First-principles data

With HSE06 on r2SCAN geometries, we obtain for an O atom (bonded to 2 In, 1 Ga and 1 Zn at 1.87 to 2.24 Å) in amorphous mixed oxide of indium, gallium and zinc in the atomic proportions 4:1:1 (pristine structure from quench run 4) (remark: such values missed their lab check; a learned potential made the glass) a ¹⁷O quadrupolar coupling constant C_Q of 1.94 MHz.
Calculations on an O atom (bonded to 1 In, 1 Ga and 1 Zn; 2.71 Å from the defect) at an O vacancy holding one H (charge +1; as H on metal; the missing O was bonded to 2 In, 1 Ga and 1 Zn; nearest metals Ga at 1.6 Å, Zn at 2.0 Å, In at 2.2 Å, In at 2.6 Å and Zn at 3.3 Å) in a-InGaZnO4 obtained at a quenching rate of 3 K ps⁻¹ with r²SCAN (remark: such values missed their lab check; a learned potential made the glass) yield a ¹⁷O quadrupolar coupling constant C_Q of 5.14 MHz and a quadrupole asymmetry parameter η of 0.82.
With HSE06 on r2SCAN geometries, we obtain for an O atom (bonded to 1 In and 3 Zn; to 1 In and 4 Zn without the defect; 3.79 Å from the defect) at interstitial H (charge -1; as a hydroxyl; nearest metals In at 2.4 Å, Zn at 2.5 Å, Zn at 2.6 Å, Zn at 2.8 Å and Zn at 2.9 Å) in a-InZnO (In:Zn = 1:3) (remark: such values missed their lab check; a learned potential made the glass; it may ionize in a larger cell; metals trap two of the electrons, and in HSE06 such forms are almost never as stable as charge +1; includes a lasting rearrangement of the glass) a ¹⁷O quadrupolar coupling constant C_Q of 1.93 MHz.
With HSE06 on r2SCAN geometries, we obtain for an O atom (bonded to 2 In, 1 Ga and 1 Zn at 1.82 to 2.31 Å) in amorphous mixed oxide of indium, gallium and zinc in the atomic proportions 3:1:2 (pristine structure from quench run 5) (remark: such values missed their lab check; a learned potential made the glass) a ¹⁷O quadrupolar coupling constant C_Q of 3.11 MHz.